First-principles data

## CaH4S2Br2 (space group No. 12)
AM05 results
theoretical E_g: 3.79 eV

## MoPt (space group No. 51), (010)-plane biaxial strain: -2.4%, cell clamped out of plane
AM05 results
average DOS within approximately ±0.2 eV of the Fermi level: 0.728 states/eV per atom
⟨v_F⟩: 3.697 10⁵ m/s
E_strained − E_unstrained: 43.48 meV/atom
average in-plane stress (tensile positive): -20.72 GPa

## V2MoCu (space group No. 225)
HSE06 hybrid DFT results
average DOS within approximately ±0.2 eV of the Fermi level: 0.907 states/eV per atom

## Sc3SiTe2 (space group Immm)
rev-vdW-DF2 results
heat of formation: -1.15 eV/atom